Calculated properties

Mo(NH2)(OH) adsorbed on Mo/N-terminated β-Mo2N(001) | RPBE//rev-vdW-DF2 (remark: the same calculation in rev-vdW-DF2 missed its lab check; the program warned about an electronic state) | formation energy relative to Mo(s), NH3(g), H2O(g) and H2(g): -0.56 eV